Computed values

TASK on r²SCAN geometries gives InGaZnO4 (R3m) with Re on 11.1% of the Zn sites (1.4×10²¹ cm⁻³) (crystal with Ga and Zn in separate layers, periodic array of neutral dopants, at the undoped r2SCAN lattice, site symmetry 1, no spin-orbit coupling) (remark: not checked against measurements; another form is close in energy, and other methods may prefer it) a calculated mean energy of the lowest majority-spin impurity band in the gap above the valence band edge of 0.93 eV, a calculated EIB,bottom − EV for the lowest majority-spin impurity band in the gap of 0.91 eV, a calculated top of the lowest impurity band in the majority-spin channel in the band gap, measured from the valence band maximum of 0.94 eV, an occupied fraction of the lowest majority-spin defect band in the energy gap of 100 %, a Re character of the lowest majority spin in-gap impurity band of 68 % and a localisation on the atoms neighbouring Re of the lowest majority-spin in-gap impurity band of 18 %.

LAK on r²SCAN geometries gives Se-doped β-Ga2O3 (C2/m, 4.17% of Ga sites substituted, 1.6×10²¹ cm⁻³) (r2SCAN cell dimensions of the dopant-free crystal, periodic neutral dopants on 4-coordinate sites with O ligands, local point group m, spin-orbit effects excluded) (remark: not checked against measurements; another form is close in energy, and other methods may prefer it) a calculated mean energy of the lowest majority-spin impurity band in the gap above the valence band edge of 0.63 eV, a calculated EIB,bottom − EV for the lowest majority-spin impurity band in the gap of 0.31 eV, a calculated top of the lowest impurity band in the majority-spin channel in the band gap, measured from the valence band maximum of 0.73 eV, an occupied fraction of the lowest majority-spin defect band in the energy gap of 100 %, a Se character of the lowest majority spin in-gap impurity band of 15 % and a localisation on the atoms neighbouring Se of the lowest majority-spin in-gap impurity band of 65 %.

LAK on r²SCAN geometries gives β-Ga2O3 (C2/m) with Te on 4.17% of the Ga sites (1.6×10²¹ cm⁻³) (periodic array of neutral dopants, site beside 6 O, at the undoped r2SCAN lattice, site symmetry m, no spin-orbit coupling) (remark: not checked against measurements; another form is close in energy, and other methods may prefer it) a calculated mean energy of the lowest majority-spin impurity band in the gap above the valence band edge of 1.00 eV, a calculated EIB,bottom − EV for the lowest majority-spin impurity band in the gap of 0.73 eV, a calculated top of the lowest impurity band in the majority-spin channel in the band gap, measured from the valence band maximum of 1.08 eV, an occupied fraction of the lowest majority-spin defect band in the energy gap of 100 %, a Te character of the lowest majority spin in-gap impurity band of 23 % and a localisation on the atoms neighbouring Te of the lowest majority-spin in-gap impurity band of 62 %.

TASK on r²SCAN geometries gives 4H-SiC (P63mc) with Mn on 6.25% of the Si sites (3.0×10²¹ cm⁻³) (periodic array of neutral dopants, site beside 4 C (quasi-cubic), at the undoped r2SCAN lattice, site symmetry 3m, no spin-orbit coupling) (remark: not checked against measurements; another form is close in energy, and other methods may prefer it) a calculated mean energy of the lowest majority-spin impurity band in the gap above the valence band edge of 0.90 eV, a calculated EIB,bottom − EV for the lowest majority-spin impurity band in the gap of 0.35 eV, a calculated top of the lowest impurity band in the majority-spin channel in the band gap, measured from the valence band maximum of 1.54 eV, an occupied fraction of the lowest majority-spin defect band in the energy gap of 94 %, a Mn character of the lowest majority spin in-gap impurity band of 53 % and a localisation on the atoms neighbouring Mn of the lowest majority-spin in-gap impurity band of 25 %.